DFT results

Crystal; Symmetry; System; Theory; Remark; Result
O vacancy with added 2 F near the interface of SiO2 on the polar faces of 4H-SiC; -; a-SiO2, 0.9 Å from interface 1 with the Si-terminated (0001) face of 4H-SiC; r2SCAN; "one site in one model; not checked against measurements"; "reaction energy ΔE for passivation with F2 molecules as the atom reservoir (ΔE < 0 if exothermic, EF at midgap in 4H-SiC) -7.89 eV; passivation reaction energy (negative if exothermic) from 2 HF, releasing H2 (Fermi level at mid-gap of 4H-SiC) -2.26 eV"
4H-SiC; P63mc; vacancy of Si next to interstitial F, 4H polytype, charge -1, spin 1, on the hexagonal site of Si, about Cs symmetry, nucleus: C with 4 Si at 1.87 to 1.90 Å, 2.93 Å from the atom with the most spin; r2SCAN on HSE06 geometries; -; Voronoi atomic spin population ρ 0.023 electrons
SiH2N(CH3)2 on tetragonal MoSi2(112) with Si termination; -; -; rev-vdW-DF2; -; "nearest surface Si distance from adsorbate N 1.92 Å; nearest surface Mo distance from adsorbate Si 2.54 Å; shortest silicon-silicon bond from adsorbate to surface 2.63 Å; maximum C–N bond distance in the adsorbate 1.49 Å; r(N–Si) within the adsorbate 1.93 Å; maximum Si–H bond distance in the adsorbate 1.51 Å"
LaAuSn; P6_3mc; structure optimized with r2SCAN; HSE06; its Fermi surface is small, so slight doping could change this greatly; average Fermi velocity 5.61 ×10⁵ m/s
unsupported ultrathin film of alpha-phase Al2O3 (corundum, R-3c) consisting of 8 cation layers parallel to (01-12); -; reference cell for hkl: 4.8 × 4.8 × 13.0 Å, adsorbate loading per face: 1 HF per 24 Å²; LDA on r2SCAN+rVV10 geometries; "not checked against measurements; sensitive to the arrangement of H"; magnitude of the vacuum potential step across the slab 0.00 eV
the reaction CH3NCH* → CH3N* + CH* on Co(0001); -; -; harmonic transition-state theory on rev-vdW-DF2; "this method missed its lab check on barriers; the barrier may be too low, as DFT didn't follow the whole path"; "log10 kf(200 °C) in s⁻¹ 4.0; log10 kf(300 °C) in s⁻¹ 5.6; log10 kf(400 °C) in s⁻¹ 6.7; log10 of the reverse rate coefficient in s⁻¹ per surface site at 300 °C, for unit coverages of the reacting species 1.4"
gas-phase dissociative electron attachment e⁻ + SeMe(vinyl) → SeMe + C2H3⁻; -; -; PBE0-D3(BJ)//ωB97X-D3(BJ); not checked against measurements; thermochemical threshold at 0 K 2.59 eV
wurtzite GaN with Sc on 8.33% of the cation sites; -; (0001) film at +1% biaxial strain, one quasi-random Ga44Sc4N48 cell, uniform polarization reversal through the layered hexagonal structure; r2SCAN; not checked against measurements; "ferroelectric switching barrier 460.5 meV per formula unit; energy difference between the reversed and initial states at fixed dopant positions 0.0 meV per formula unit"
2H-WSe2; -; interstitial H next to interstitial H, 2H polytype, experimental lattice constants, charge state 0; r2SCAN; -; "mean Bader charge on 6 Se atoms at 2.5 Å from the defect centre -0.53 e; mean Bader charge on 6 W atoms at 3.8 Å from the defect centre 1.08 e; mean Bader charge on 2 Se atoms at 4.1 Å from the defect centre -0.54 e; mean Bader charge on 6 W atoms at 5.0 Å from the defect centre 1.08 e"
P–I bond in gas-phase PI; -; -; PBE0-D3(BJ)//ωB97X-D3(BJ); not checked against measurements; bond cleavage energy at 0 K 2.33 eV
H-terminated Si(111) with one H per top-layer Si atom; -; etch step (*Si)GeH3 + HCl(g) → *SiH + GeH3Cl(g) (HCl breaking the last Ge-Si back bond), 1.15 nm² surface cell; transition-state theory on RPBE//r2SCAN+rVV10; r2SCAN+rVV10 missed its lab check on barriers; "log10 of the pseudo-first-order rate constant in s⁻¹ per free site, from the gas at 1 Torr and 25 °C -29.3; log10 of the pseudo-first-order rate constant in s⁻¹ per free site, from the gas at 1 Torr and 250 °C -15.7; log10 of the pseudo-first-order rate constant in s⁻¹ per free site, from the gas at 1 Torr and 600 °C -8.3"
polar orthorhombic (Pca21) HfO2 with Sn on 25% of the cation sites; -; stress-free, one quasi-random Hf24Sn8O64 cell; LDA; not checked against measurements; "K_VRH 190 GPa; arithmetic mean of the Voigt and Reuss shear moduli 108 GPa"
monoclinic ZrO2; P21/c; N on O's site, charge +2, spin 1/2, on the O site with 3 Zr at a mean 2.09 Å, about C1 symmetry, nucleus: O with 3 Zr at 2.06 to 2.13 Å, 2.72 Å from the atom with the most spin; HSE06; -; "¹⁷O A-tensor eigenvalue of smallest magnitude -3.94 MHz; intermediate-magnitude principal value of the ¹⁷O hyperfine tensor -4.01 MHz; largest-magnitude principal value of the ¹⁷O hyperfine tensor -17.4 MHz; core-polarization contribution to the ¹⁷O isotropic hyperfine coupling constant 3.51 MHz"
low-density non-crystalline InGaZnO4 (mass density 5.53 g/cm³); -; "O atom (bonded to 1 In, 2 Ga and 1 Zn; 3.01 Å from the defect) at interstitial H (charge -1; as H on metal; nearest metals Ga at 1.5 Å, Ga at 2.5 Å, Ga at 2.6 Å, Zn at 3.2 Å and Ga at 3.4 Å)"; LAK on r2SCAN geometries; "such values missed their lab check; a learned potential made the glass; usually not the lowest form at this charge; includes a lasting rearrangement of the glass"; ¹⁷O NMR quadrupolar coupling parameter C_Q 2.76 MHz
gaseous HfCp2F2; -; name: bis(cyclopentadienyl)difluorohafnium; B2GP-PLYP-D3(BJ)//ωB97X-D3(BJ); "not checked against measurements; more diffuse functions might bind the anion more; the ion is at best metastable; a dipole-bound anion wouldn't show in this basis"; adiabatic electron affinity Eea -0.25 eV
hcp Ru Σ7 (21-30)[0001] symmetrical tilt grain boundary with Mo impurity; -; area per solute atom of 0.61 nm²; PBEsol; the same calculation in r2SCAN missed its lab check; E_seg at the most favorable segregation site, relative to a substitutional site in bulk Ru (negative if bound) -0.47 eV
TaSi2; P6_222; W at the Ta position; r2SCAN; not checked against measurements; "ΔEf relative to the most stable W site (Ta-rich limit set by E_f = 0 for a native defect) 0.10 eV; ΔEf relative to the most stable W site (Si-rich limit set by E_f = 0 for a native defect) 0.00 eV; ΔEf relative to the most stable W site (midpoint chemical potentials) 0.00 eV"
interstitial S inside the layer in free-standing monolayer 2H-WS2; -; -; HSE06; "the same atoms are lower as another defect; not checked against measurements"; "E_form of the neutral defect relative to bulk α-S 7.04 eV; neutral defect formation energy (W-rich) 8.41 eV; neutral defect formation energy (S-rich) 7.04 eV"
BaMg2Sn2; P4/nmm; r2SCAN structure; LAK; -; average Fermi velocity 9.44 ×10⁵ m/s
gaseous NiCl2(C2H4); -; name: dichloro(ethylene)nickel; ωB97X-D3(BJ); -; energy of zero-point vibrations 1.531 eV
gaseous SeO2Br2; -; name: dibromodioxoselenium; r2SCAN-D4//ωB97X-D3(BJ); "not checked against measurements; the ion is at best metastable"; adiabatic ionization energy 10.83 eV
beta-Si3N4; -; Si monovacancy, overall spin moment 0 μB when the defect charge is -2, 1 μB when it is -3; HISS; -; "generalised configuration coordinate offset ΔQ between the -2 and -3 charge states 4.16 amu^½ Å; peak atomic displacement for the -2/-3 charge-state pair 0.92 Å"
A15 V3Ir; Pm-3n; structure optimized with r2SCAN; r2SCAN+SOC; -; "Sharvin conductance per unit area through the (001) plane 0.516 ×10¹⁵ S/m²; Sharvin conductance per unit area through the (110) plane 0.513 ×10¹⁵ S/m²; Sharvin conductance per unit area through the (111) plane 0.530 ×10¹⁵ S/m²"
second intermediate in the aqueous cleavage of the Ge-O bond of Ge(OH)3-OH by F⁻; -; "3 further explicit waters, etchant at 1 mol/L, associative path; at this point: adduct"; B3LYP-D4/C-PCM; -; "Ge–O distance to the leaving group 2.018 Å; new Ge–F bond length 1.856 Å; angle θ between the newly formed bond and the bond to the leaving group (LG) 173 deg"